fluorine-on-oxygen substitutional defect in amorphous indium-gallium-zinc oxide (In:Ga:Zn molar ratio of 2:1:1), mean over sites | HSE06 hybrid DFT (remark: a learned potential made the glass; not checked against measurements; a lower hop is often missed; one hop doesn't show how mobile it is) | lowest single-hop barrier (charge +1, F moves to another place) 1.87 eV
molecular O2 interstitial defect in a-InGaZnO4 cooled at a rate of 3 K ps⁻¹, mean over sites beside voids | r2SCAN meta-GGA (remark: a learned potential made the glass; not checked against measurements; it may sooner change its charge at most sites; a lower hop is often missed; one hop doesn't show how mobile it is; the sites that gave a value needn't be typical) | lowest single-hop barrier (charge 0, O2 moves to another place) 1.59 eV
amorphous indium tin zinc oxide (In:Sn:Zn = 1:1:1 in atomic ratio) with interstitial hydrogen, mean over sites | HISS (remark: a learned potential made the glass; not checked against measurements) | lowest single-hop barrier (charge +1, the proton moves to another O) 0.76 eV